Formula	Space group	Case	Method	Remark	Result
the gas-phase ligand exchange SiHCl3 + SiF4 → SiCl3F + SiHF3	-	-	transition-state theory with Eckart tunneling on PW6B95-D3(BJ)//ωB97X-D3(BJ)	not checked against measurements	log10 of the rate constant in cm³ molecule⁻¹ s⁻¹ (100 °C, high-pressure limit) -39.8; log10 of the rate constant in cm³ molecule⁻¹ s⁻¹ (200 °C, high-pressure limit) -34.4; log10 of the rate constant in cm³ molecule⁻¹ s⁻¹ (300 °C, high-pressure limit) -30.8; log10 of the rate constant in cm³ molecule⁻¹ s⁻¹ (400 °C, high-pressure limit) -28.3
interstitial O near the interface of SiO2 with the ±c faces of 4H-SiC	-	interface 2, SiO2 against the C face ((000-1)) of 4H-SiC, 4.9 Å into the 4H-SiC, bonded to 1 C and 2 Si when charged +2, to 3 Si when charged -2	r2SCAN meta-GGA	one site in one model; the same calculation in HSE06 missed its lab check	transition level above valence band of 4H-SiC (0/-2) 2.35 eV
interstitial F near the interface of amorphous Al2O3 on amorphous InGaZnO4	-	6.3 Å into the amorphous InGaZnO4 from interface 2, bonded to 2 In at charge +1, bonded to 2 In + 1 Zn at charge -1	HSE06 hybrid DFT	one site in one model; this method missed its lab check	isotropic O-17 hyperfine coupling of the atom with the most spin (charge state 0) -76.1 MHz
initially bare α-Al2O3(0001), after adsorbing 7.3 HBr per nm²	-	reaction HBr(g) → HBr(surface, split or whole), 1.37 nm² cell	RPBE//r²SCAN+rVV10	not checked against measurements; a rebuilt layer, which a real surface needn't reach	mean reaction energy (from 5.1 per nm² up to this coverage) 0.03 eV
amorphous Si40C44H60 (SiC:H, [H] = 42 at.%)	-	reaction Si-H + H2S → Si-SH + H2 of one molecule with one Si-H bond, one typical site, r(Si–H) = 1.51 Å, CN of attacked Si = 1 H + 3 C, CN of leaving H = 1 Si	r²SCAN+rVV10	this method missed its lab check on reaction energies; the glass is a bond-switching model	free energy of reaction (each gas at 1 bar, with the by-product removed to the gas, 25 °C) 0.65 eV; free energy of reaction (each gas at 1 bar, with the by-product removed to the gas, 400 °C) 0.81 eV; free energy of reaction (each gas at 1 bar, with the by-product removed to the gas, 900 °C) 0.97 eV
initially bare β-Si3N4(10-10), after adsorbing 9.1 H per nm²	-	1.32 nm² cell	rev-vdW-DF2//r²SCAN+rVV10	a rebuilt layer, which a real surface needn't reach	shift of the vacuum level from the unmodified surface (against the potential deep in the slab) -1.37 eV
Cl-covered Si(001)-2×1	-	band of the antisymmetric Ge-H stretch of GeH3 bonded to Ge (2 modes per cell) at the reacting site after the step GeH4(g) + Cl* → GeH3* + HCl(g) (at a surface Ge atom next to Si), 2.4 nm² cell	r²SCAN+rVV10	not checked against measurements; the product may have lower forms	infrared intensity (per cell, field normal to the surface) 0.8 km/mol
non-crystalline In-Zn oxide of metal composition In:Zn = 2:1	-	O atom (bonded to 4 In; 3.15 Å from the defect) at interstitial H (charge -1; as H on metal; nearest metals Zn at 1.8 Å, In at 1.9 Å, Zn at 2.3 Å, Zn at 2.9 Å and In at 3.5 Å)	LAK on r²SCAN geometries	such values missed their lab check; a learned potential made the glass; usually not the lowest form at this charge	quadrupole coupling C_Q of ¹⁷O 1.93 MHz
CoSi2	Fm-3m	Mg on Si's site near Si on Co's site	r2SCAN meta-GGA	-	relaxation volume (192-site supercell) 13.8 Å³; distance from the defect atom to the nearest Co atom 2.39 Å; Bader charge of the Mg defect atom 1.59 e
monoclinic hafnia	P21/c	In_Hf–H_i center, overall spin moment 1 μB when the defect charge is -1, 0 μB when it is -2, metastable arrangement when it is -1	DD-r²SCAN	one charge is never the lowest (negative U); the pair isn't bound at some charges; the host also self-traps holes; such barriers missed their lab check, and real ones can be far lower	classical capture barrier from the configuration-coordinate curves (hole capture at charge -2) 0.77 eV; Marcus capture barrier (hole capture at charge -2) 0.24 eV
orthorhombic IrSi (iridium monosilicide)	Pnma	point defect W_i	PBEsol on r²SCAN geometries	not checked against measurements	solution energy (against bulk W) 3.62 eV
tetragonal SrTiO3	I4/mcm	Ir on Ti's site, charge 0, spin 1/2, about C1 symmetry, nucleus: Ti with 6 O at 1.88 to 2.03 Å, 3.91 Å from the atom with the most spin, mean of 2 alike	r²SCAN on HSE06 geometries	some of the distortion may be the host's own	net spin on the atom (in its Voronoi cell) 0.002 electrons
non-crystalline In-Ga oxide of metal composition In:Ga = 3:1	-	O atom (of a hydroxyl; neighbours In at 2.24 Å (which has 6 O), In at 2.28 Å (5 O), In at 2.33 Å (6 O); H at 1.004 Å; 1.0 Å from the defect) at interstitial H (charge +1; as a hydroxyl; nearest metals In at 2.6 Å, In at 2.6 Å, In at 2.6 Å, In at 2.8 Å and In at 3.2 Å)	HSE06 ΔSCF on r²SCAN geometries	a learned potential made the glass; includes a lasting rearrangement of the glass; without the cell's charged background, about 0.2 eV higher per unit of positive charge	core-level O 1s binding-energy shift (relative to its element's mean in the defect-free film) 0.94 eV
reaction PtO(MeCp)* → PtO* + (MeCp)* on Pt(111)	-	-	harmonic transition-state theory on RPBE//rev-vdW-DF2	an adsorbate's ring lies on the surface, and has nearly left its metal; the barrier may be far too high, as the path may not begin at the reactant's lowest pose	log10 of the forward rate constant in s⁻¹ (200 °C) 8.8; log10 of the forward rate constant in s⁻¹ (300 °C) 9.7; log10 of the forward rate constant in s⁻¹ (400 °C) 10.2
non-crystalline In-Ga oxide of metal composition In:Ga = 1:2	-	Ga atom (bonded to 4 O; 3.23 Å from the defect) at interstitial H (charge -1; as a hydroxyl; nearest metals Ga at 2.4 Å, Ga at 2.5 Å, Ga at 2.5 Å, In at 2.9 Å and Ga at 3.2 Å)	r2SCAN meta-GGA	such values missed their lab check; a learned potential made the glass; metals trap two of the electrons, and in HSE06 such forms are almost never as stable as charge +1	quadrupole coupling C_Q of ⁷¹Ga -14.5 MHz; field-gradient asymmetry η 0.86
ZrCp(NMe2)3 adsorbed on Si0.5Ge0.5(100), with OH on each dimer's Si and H on its Ge, on alternate sides of the row	-	coverage 0.82 per nm², reacted: ZrC11H24N3 (with H from the surface, on O)	HSE06-D3//r²SCAN+rVV10	not checked against measurements; one random arrangement of the alloy; other products may be lower	reactive adsorption energy from the gas (negative if exothermic) -2.29 eV